Calculated properties

nickel gallium phosphide Ni8Ga2P in Immm, No. 71
functional: r²SCAN
interband imaginary permittivity ε″ at 0.5 eV: 85
interband imaginary permittivity ε″ at 0.75 eV: 53
interband imaginary permittivity ε″ at 1 eV: 46
interband imaginary permittivity ε″ at 1.25 eV: 37
interband imaginary permittivity ε″ at 1.5 eV: 26
interband imaginary permittivity ε″ at 2 eV: 16

ErPd2Ge in Pnma
functional: r²SCAN
occupation n_5d per Er atom: 2.0
centroid of the occupied Er 5d PDOS (E_F = 0): -2.91 eV
occupation n_4d per Pd atom: 9.3
centroid of the occupied Pd 4d PDOS (E_F = 0): -3.59 eV
occupation n_4s per Ge atom: 1.3
centroid of the occupied Ge 4s PDOS (E_F = 0): -9.52 eV

lead zinc iron oxide Pb2ZnFeO6 in R3, No. 146
functional: HSE06
calculated band-gap energy: 0.24 eV

rock-salt RbCl in Fm-3m, No. 225
functional: r²SCAN+rVV10 shifted to the HSE06 gap
static refractive index n(0): 1.54
electronic part of the relative permittivity (ε_el): 2.38
real part of the complex refractive index at 589 nm: 1.56
Abbe number: 51
lowest photon energy with direct absorption coefficient α_dir ≥ 1 μm⁻¹: 6.36 eV
calculated onset–gap separation (E_onset − E_gap): 0.01 eV
experiment: refractive index 1.49 (rocksalt, single crystal), electronic permittivity 2.231 (at 589 nm, at sodium D line, not extrapolated to infinite wavelength)

C10H9BrN2O3 in P-1, No. 2
functional: r²SCAN+rVV10
hull distance: 301 meV per atom
cohesive energy of the solid: 4.94 eV atom⁻¹
ρ_calc: 1.90 g/cm³

Fe2Co intermetallic in P-3m1, No. 164
functional: r²SCAN
avg. Im ε_inter for λ from 800 to 2500 nm: 28

titanium tin hydride Ti3SnH2 in Ama2, No. 40
functional: r²SCAN
occupation n_3d per Ti atom: 3.0
centroid of the occupied Ti 3d PDOS (E_F = 0): -1.63 eV
occupation n_5s per Sn atom: 1.4
centroid of the occupied Sn 5s PDOS (E_F = 0): -8.06 eV
occupation n_5p per Sn atom: 3.2
centroid of the occupied Sn 5p PDOS (E_F = 0): -2.83 eV

C5H11CuN3O3 in P-1, No. 2
functional: HSE06
largest absolute integrated magnetization in any Cu atomic sphere: 0.72 μB